First-principles data

We ran r²SCAN+rVV10 on the ThCu$_{5}$Sn (012) surface (Pnma) and found that its work function is 4.14 eV. When the (101) surface of Ta8MoGa2Ge (Cccm) is calculated with r²SCAN, the work function is 3.95 eV. We ran r²SCAN on the half-Heusler NbCoSn (110) surface (spin polarization neglected) and found that its work function is 4.41 eV. When the Pt$_{5}$Zn$_{4}$Ga (111) surface (Pmmm) is calculated with r²SCAN, the work function is 4.90 eV. When the Sb$_{5}$Te$_{4}$ (10$\bar{1}$3) surface (P$\bar{3}$m1) is calculated with r²SCAN+rVV10, the work function is 4.40 eV. We ran r²SCAN on the MnFeSi$_{2}$ (331) surface (Fm$\bar{3}$m) and found that its work function is 4.33 eV. We ran r²SCAN on the TaMo$_{3}$ (212) surface (P4/mmm) and found that its work function is 3.99 eV. When the Sc$_{2}$Os$_{3}$Al (0001) surface (P6$_{3}$/mmc) is calculated with r²SCAN, the work function is 3.54 eV. When the YZr$_{2}$B$_{6}$ (11$\bar{2}$1) surface (P6/mmm) is calculated with r²SCAN, the work function is 3.67 eV. We ran PBEsol on the (0001) surface of Ni4Be5Si2 (P-3m1) (no spin) and found that its work function is 4.69 eV. When the Nd$_{3}$GeS$_{2}$ (103) surface (Immm) is calculated with r²SCAN, the work function is 2.91 eV. When the Co$_{5}$Ni$_{7}$ (201) surface (Cmmm) is calculated with r²SCAN, the work function is 4.95 eV. When the MoTc (01$\bar{1}$4) surface (P$\bar{3}$m1) is calculated with r²SCAN+rVV10, the work function is 4.37 eV. When the (101) surface of HfZnGa2 (P4/mmm) is calculated with PBEsol, the work function is 4.14 eV. We ran r²SCAN on the La$_{2}$ZnO$_{2}$ (001) surface (I4/mmm) and found that its work function is 3.34 eV. When the (0001) surface of Fe3GePo2 (P63/mmc) (no spin) is calculated with r²SCAN, the work function is 4.10 eV. We ran r²SCAN on the (10-11) surface of Rb2KAg9Au6 (P6/mmm) and found that its work function is 3.44 eV. When the (110) surface of ScV4C4H (I4/m) is calculated with r²SCAN, the work function is 2.59 eV. We ran r²SCAN on the ordered Hf$_{0.5}$Zr$_{0.5}$Ru (110) surface (Fm$\bar{3}$m) and found that its work function is 4.27 eV. When the Bi$_{3}$Rh$_{3}$O$_{11}$ (111) surface (Pn$\bar{3}$) is calculated with r²SCAN, the work function is 5.17 eV. We ran r²SCAN+rVV10 on the (105) surface of Ba6SrBi3F8 (P4/mmm) and found that its work function is 2.88 eV. When the In$_{5}$SbTe$_{4}$ (110) surface (I4/mmm) is calculated with r²SCAN+rVV10, the work function is 4.48 eV. When the Ti$_{2}$GeN (10$\bar{1}$2) surface (P6$_{3}$/mmc) is calculated with r²SCAN, the work function is 3.59 eV. We ran r²SCAN on the (10-13) surface of SrBeSi (P63/mmc) and found that its work function is 2.73 eV.